DFT results

clean Al(111), surface Al atom (bonded to 8 Al, and to O of the adsorbate; level with the adsorbate-free surface's top heavy atom; one of 2 alike) beside the adsorbed product of the step OMe* → H2C=O* + H* (earlier: OMe is adsorbed alone), surface concentration Γ = 0.91 nm⁻² by RPBE ΔSCF on r2SCAN+rVV10 geometries (remark: its lab check passed, but had no case like this; the product may have lower forms) -> core-level Al 2p3/2 binding energy (from the Fermi level, calibrated to one measured line) 73.13 eV, core-level Al 2p3/2 binding-energy shift (relative to the substrate's own line) 0.48 eV
clean amorphous Al2O3 surface, surface Al atom (bonded to 3 O, and to Cl of the adsorbate; 0.2 Å below the adsorbate-free surface's top heavy atom) beside reacted ZrCl4 (split into Cl3Zr (on Al and O) and Cl (on Al)), surface concentration Γ = 0.90 nm⁻² by r2SCAN ΔSCF on r2SCAN+rVV10 geometries (remark: its lab check passed, but had no case like this; one small patch, and a learned potential made the glass; its calibration, in a metal, may not carry over; other products may be lower) -> core-level Al 2p3/2 binding energy (from the vacuum level of the adsorbate-free surface, calibrated to one measured line) 80.51 eV
AlN(0001) with a 3:4 ratio of adsorbed F to top-layer Al, surface Al atom (bonded to 3 N and F; 1.8 Å below the adsorbate-free surface's top heavy atom) beside intact adsorbed HNMe2, surface concentration Γ = 1.00 nm⁻² by PBEsol ΔSCF on r2SCAN+rVV10 geometries (remark: its lab check passed, but had no case like this; the slab has an unscreened polarization field; the slab's own field lowers the top's lines by roughly 0.55 eV against the substrate's; its calibration, in a metal, may not carry over; a bond of the surface opens) -> core-level Al 2p3/2 binding energy (from the vacuum level of the adsorbate-free surface, calibrated to one measured line) 80.65 eV